Computed values

Calculations on neutral interstitial O in monoclinic Hf2Fe7 (C2/m) (supercell of 36 atoms, under hafnium-rich conditions) with GGA-PBEsol yield a formation energy of -2.85 eV.
With HSEsol, we obtain for a neutral Sr vacancy in Sr2ZrTiO6 (I4/m) (30-atom cell) (remark: doubtful: the moment doesn't fit the electron count, so bands are partly filled on this k-mesh) a theoretical largest energy gap near the Fermi level of 3.591 eV, a theoretical highest occupied to lowest unoccupied eigenvalue gap of 0.000 eV, a total magnetization of the cell of 0.998 Bohr magnetons and a maximum local spin moment of 0.106 Bohr magnetons.
Calculations on monoclinic Ba2Mg2Ga (C2/c) with LDA yield a DOS near EF (about ±0.4 eV) of 0.742 states/eV per atom.
Calculations on neutral Hf on the Sn site in orthorhombic HfSn2SiO8 (Immm) (24-atom supercell, elemental reference states) with GGA-PBEsol yield a formation energy of -5.42 eV.
Calculations on a neutral O self-interstitial in cubic Ca6GeO8 (Fm-3m) (30-site supercell) with SCAN yield a theoretical largest energy gap near the Fermi level of 3.213 eV and a theoretical highest occupied to lowest unoccupied eigenvalue gap of 3.213 eV.
Calculations on trigonal GaTeSiAs (P3m1) with r2SCAN+D4 (remark: doubtful: it includes the strain energy of another functional's geometry) yield a formation enthalpy of -0.18 eV atom⁻¹.
Calculations on a (110)-oriented surface of monoclinic trivanadium tetrasulfide (V3S4) (C2/m) (15.3 Å thick film) with GGA-PBEsol (remark: not the ground state) yield a γ_surf of 1.13 J m-2.
With HISS, we obtain for substitutional W on the Ti site (site 4 of 5) in monoclinic Ti5VC2N4 (Cm) (1 in every 15 substituted) a DOS near EF (about ±0.4 eV) of 0.257 states/eV per atom.
With LDA, we obtain for a nanosheet of monoclinic PdV2Te6 (C2/m) (1-layer) a DOS near EF (about ±0.2 eV) of 0.545 states/eV per atom, a DOS spin polarization near EF of -1.62 % and a maximum local spin moment of 1.087 Bohr magnetons.
Calculations on hexagonal ScPdGa (P-6m2) with GGA-PBEsol yield a DOS near EF (about ±0.4 eV) of 0.655 states/eV per atom.
With vdW-DF3-opt1, we obtain for orthorhombic Ba4AsBr5(100) (Immm) (7.3 Å thick film) a work function of 3.17 eV.
Calculations on orthorhombic NbCo3(100) (Pmmn) (8.2 Å thick film) with GGA-PBEsol (remark: doubtful) yield a DOS near EF (about ±0.2 eV) of 0.992 states/eV per atom and a DOS spin polarization near EF of -55.06 %.